First-principles data

We ran DFT-r2SCAN on the I1 stacking fault on (0001) in gallium(III) arsenide [P6_3mc, hexagonal] (remark: not checked against measurements) and found that its planar fault energy is -28.6 mJ/m² and its unrelaxed fault energy is -27.6 mJ/m².